Computed values

The (110) face of Al₄NbRu₅ (P4/mmm) (6.4 Å film) was studied in HSEsol+SOC (remark: doubtful: it includes the strain energy of another functional's geometry), where its surface energy equals 2.8 J/m^2.
Within DFT-HSE06, the (001) surface of HfRhAs (Pnma) (11.3 Å film) (remark: doubtful: it includes the strain energy of another functional's geometry) is found to have a surface energy of 2.3 J/m^2.
The (010) face of GeO₄Sr₂ (Fddd) (5.2 Å film) was studied in DFT-HSE06, where its surface energy equals 0.6 J/m^2.
Within HSE03, the (001) face of Au₂Ta₃ (I4/mmm) (15.2 Å film) (remark: doubtful: it includes the strain energy of another functional's geometry) is found to have a surface energy of 1.8 J/m^2.
Within GAM, the (100) face of Co₅V₄ (I4/mmm) (7.6 Å film) (remark: doubtful: it includes the strain energy of another functional's geometry) is found to have a surface energy of 3.4 J/m^2.
Within DFT (LDA), the (010) face of ordered Mg₀.₂₅Zn₀.₇₅Se₀.₂₅Te₀.₇₅ (Cm) (4.3 Å film) (remark: doubtful: it includes the strain energy of another functional's geometry) is found to have a surface energy of 0.4 J/m^2.
Within SevenNet-l3i5 (machine-learned potential), the (001) face of CsSe₂V (C2/c) (8.0 Å film) is found to have a surface energy of 0.4 J/m^2.
Within BEEF-vdW, the (010) face of As₄MoV (Cm) (6.5 Å film) (remark: doubtful: it includes the strain energy of another functional's geometry) is found to have a surface energy of 1.4 J/m^2.
Within DFT-HSE06, the (100) face of CaNNiP (P4/nmm) (9.0 Å film) (remark: doubtful: it includes the strain energy of another functional's geometry) is found to have a surface energy of 1.3 J/m^2.
Within DFT-r2SCAN, the (110) face of Al₅Ni₄Ru (P4/mmm) (8.3 Å film) is found to have a surface energy of 1.9 J/m^2.
Within DFT-PBEsol, the (111) face of Ga₃Y (Pm3̄m) (9.7 Å film) is found to have a surface energy of 1.1 J/m^2.
Within DFT-r2SCAN, the (100) face of Al₃IrLa (I4mm) (8.6 Å film) is found to have a surface energy of 1.4 J/m^2.